rhombohedral RuPtAl$_4$(11$\bar{2}$0) slab (space group R$\bar{3}$m, no. 166), 4.1 Å thin film | r2SCAN | D(E) averaged from about 0.2 eV below to about 0.2 eV above E$_F$: 0.611 states/eV per atom
monoclinic Zr$_4$Ti$_4$CuAg$_3$ (space group Cm, no. 8) | vdW-DF-C09 | D(E) averaged from about 0.4 eV below to about 0.4 eV above E$_F$: 0.878 states/eV per atom
Hf5TaAg2 (space group P-4m2) | r2SCAN | formation energy from the elements: 0.1 eV atom⁻¹
IrRhZnAl (space group F-43m), (110) surface, 8.4 Å film | r2SCAN | vacuum work function: 4.8 eV
trigonal NbMoSi$_2$C$_4$ (space group P3m1, no. 156), Mo-site In ($\mathrm{In_{Mo}}$), site fraction 1/4 | MS-PBEl (remark: doubtful: it includes the strain energy of another functional's geometry) | substitution energy E$_{sub}$: 0.6 eV
BaSrF2 (space group R-3m), (11-20) surface, 11.0 Å film | r2SCAN+SOC | vacuum work function: 2.2 eV
Fe3Ga2 (space group R-3m), (10-11) surface, 4.2 Å film | r2SCAN | ⟨d$_{NN}$⟩: 2.430 angstrom | slab thickness d between the centres of the outermost atoms: 3.677 angstrom | shortest interatomic contact: 2.378 angstrom
monoclinic MoReS$_4$ (space group Pc, no. 7), 2D sheet, 2 layers thick | optB88-vdW | D(E) averaged from about 0.2 eV below to about 0.2 eV above E$_F$: 0.607 states/eV per atom
BaSr2Ga2Al3 (space group P63/mmc) | r2SCAN | D(E) averaged from about 0.4 eV below to about 0.4 eV above E$_F$: 0.377 states/eV per atom
rhombohedral Mg$_2$RuFeO$_6$ (space group R3, no. 146), neutral interstitial Li ($\mathrm{Li_{i}}$), 40 atoms/cell | r2SCAN (remark: doubtful) | highest spin moment of any atom: 3.842 Bohr magnetons
orthorhombic NiSeO$_3$ (nickel(II) selenite) (space group Pnma, no. 62), (100)-oriented surface, 8.8 Å thin film | r2SCAN (remark: not the ground state) | E$_{vac}$ − E$_{VBM}$: 7.1 eV
rhombohedral MgCo$_4$Ga$_3$(11$\bar{2}$0) slab (space group R$\bar{3}$m, no. 166), 4.0 Å thin film | HSE06 | D(E) averaged from about 0.2 eV below to about 0.2 eV above E$_F$: 0.241 states/eV per atom | spin polarization near E$_F$: 15.37 % | highest spin moment of any atom: 1.960 Bohr magnetons
trigonal BaRhO$_6$I(11$\bar{2}$0) slab (space group P312, no. 149), 7.9 Å thin film | LDA | calculated minimum direct band gap: 0.742 eV
Zr5TiN (space group Cm) | PET-OMat-S (machine-learned potential) | average volume per atom: 20 Å3/atom
BaZnAlSi2 (space group I-4m2), neutral Ba vacancy, 25-atom cell | PBEsol | D(E) averaged from about 0.4 eV below to about 0.4 eV above E$_F$: 0.333 states/eV per atom
face-centered cubic palladium, substitutional Ca impurity ($\mathrm{Ca_{Pd}}$), site fraction 1/27 | r2SCAN | D(E) averaged from about 0.4 eV below to about 0.4 eV above E$_F$: 1.544 states/eV per atom
monoclinic Zr$_4$CS (space group P2/m, no. 10) | PBEsol | D(E) averaged from about 0.4 eV below to about 0.4 eV above E$_F$: 0.704 states/eV per atom | G$_H$: 52.16 GPa | VRH-averaged elastic modulus E: 137.1 GPa | Poisson's ratio ν$_H$ in the Hill approximation: 0.315 | longitudinal sound velocity v$_l$ (polycrystalline): 5.577 km s⁻¹ | polycrystalline transverse sound velocity: 2.901 km s⁻¹
lapieite (CuNiSbS$_3$), (010)-oriented surface, 3.7 Å thin film | PBEsol (remark: doubtful: the gap is so narrow that the bands may be crossed or inverted) | calculated minimum direct band gap: 0.173 eV
tetragonal Ca$_2$AgAl$_7$ (space group P4mm, no. 99), neutral interstitial C ($\mathrm{C_{i}}$), 40 atoms/cell | HSE12s | D(E) averaged from about 0.4 eV below to about 0.4 eV above E$_F$: 0.269 states/eV per atom
orthorhombic Ni$_2$CuAgIn$_2$ (space group Amm2, no. 38) | PBEsol | calculated VBM–CBM gap: 0.0 eV
rhombohedral BaSrRhGe(11$\bar{2}$0) slab (space group R3m, no. 160), 8.6 Å thin film | HSEsol+SOC | D(E) averaged from about 0.2 eV below to about 0.2 eV above E$_F$: 0.498 states/eV per atom
T′-phase lanthanum copper oxide, La-site Gd ($\mathrm{Gd_{La}}$), site fraction 1/10 | PBEsol | lattice constant a: 3.949 angstrom | c-axis lattice parameter: 12.44 angstrom | mean dopant–neighbour distance over the 4 closest atoms: 2.262 angstrom | volumetric strain based on volume per atom: -1.058 %
Au8InSn2 (space group C2/m), (100) surface, 14.7 Å film | r2SCAN (remark: doubtful) | D(E) averaged from about 0.2 eV below to about 0.2 eV above E$_F$: 0.374 states/eV per atom
orthorhombic CrCl$_2$I (space group Cmcm, no. 63) | HSE06 (remark: not the ground state) | reciprocal of the direction-averaged inverse hole effective mass: 3.479 mₑ | highest spin moment of any atom: 2.961 Bohr magnetons
orthorhombic Mn$_2$Rh$_3$Si(010) slab (space group Cmmm, no. 65), 18.9 Å thin film | HSE06 | total magnetic moment per atom: 1.6 μB per atom
tetragonal La$_2$Sc$_2$Ge$_2$N (space group I4/mmm, no. 139) | r2SCAN+SOC (remark: doubtful: it includes the strain energy of another functional's geometry) | formation energy from the elements: -1.3 eV atom⁻¹
trigonal WTi$_2$O$_6$(10$\bar{1}$0) slab (space group P$\bar{3}$1m, no. 162), 4.3 Å thin film | PBEsol+DMFT | long-time d-shell moment in the paramagnet (maximum over sites): 0.424 Bohr magnetons | maximum equal-time d-shell moment: 1.306 Bohr magnetons | mass enhancement m*/m: 1.652
monoclinic ordered Sn$_{0.25}$Si$_{0.75}$ (space group Cm, no. 8), neutral Sn-site vacancy ($\mathrm{V_{Sn}}$), 40 atoms/cell | PBEsol | calculated gap between the highest occupied and lowest unoccupied levels: 0.000 eV
monoclinic PbCd$_3$Se$_2$S$_2$ (space group Cm, no. 8) | PBEsol | formation energy from the elements: -0.5 eV atom⁻¹
orthorhombic Ni$_7$PtCu (space group Fmm2, no. 42) | r2SCAN | average bond length from Pt to its 12 closest atoms: 2.555 angstrom
Hf2Zr6ON (space group Fm-3m) | r2SCAN | formation energy from the elements: -1.0 eV atom⁻¹
rhombohedral Zn$_3$Al$_5$ (space group R$\bar{3}$m, no. 166) | BEEF-vdW | average volume per atom: 16 Å3/atom